Computed values

With r2SCAN-L, we obtain for Cd₂TaNbO₇ (space group Cm) (remark: doubtful: it includes the strain energy of another functional's geometry) a mixing energy relative to Cd₂Nb₂O₇ and Cd₂Ta₂O₇ in the C2/m structure of -0.389 meV atom⁻¹.